When interstitial O in 2H-MoSe2 in P63/mmc is calculated with DD-RSH-CAM, the distance from the O atom to its nearest neighbour, Mo (charge -1) is 1.98 Å.